Calculated properties

Sr2FeGeN in P2_1/m / r2SCAN / principal component of the electric field gradient at the nitrogen site -0.68 ×10²¹ V/m² / N quadrupolar asymmetry parameter ηQ 0.80 / abs(CQ) for N 0.335 MHz / maximum nitrogen nuclear quadrupole resonance (NQR) frequency 0.318 MHz
Cs2RbCa2Cl7 in I4/mmm / r2SCAN+rVV10 shifted to the HSE06 gap / photon energy at which the direct absorption coefficient reaches 1 μm⁻¹ 6.69 eV / computed absorption edge offset above Eg 0.20 eV / photon energy at which the direct absorption coefficient reaches 10 μm⁻¹ 7.32 eV / direct optical absorption coefficient α at λ = 589 nm 0.00 per μm / ideal solar cell efficiency for a 0.5 μm thick absorber with direct absorption only 0.0 %